Calculated properties

Sn substituting for Rh at the Σ5 (310)[001] symmetric tilt grain boundary in CsCl-type RhAl, one solute atom per 0.84 nm² by r2SCAN (remark: not checked against measurements) → ΔE_seg for the lowest-energy segregation site, bulk RhAl substitutional reference (negative = attractive) -2.96 eV